{"compound": "Mo substituting for W at the (211) twin boundary in C11b WSi2", "system": "substituting for W 1.6 Å from the boundary plane, one solute atom per 0.85 nm²", "method": "r2SCAN", "remark": "not checked against measurements", "segregation energy relative to a substitutional site in bulk WSi2 (negative = favorable segregation) [eV]": 0.01}
{"compound": "substitutional Cu on W sites at the WSi2(110)/TiN(111) interface (tetragonal WSi2, N-terminated TiN)", "system": "solute on the most open W site, one per 0.71 nm², 4:9 cell match, 0.2° rotation, TiN strain 1.2% and 0.4%", "method": "r2SCAN", "remark": "not checked against measurements; an idealized interface, with no sites tried inside the TiN", "segregation energy relative to a substitutional site in bulk WSi2 (negative = favorable segregation) [eV]": 0.03}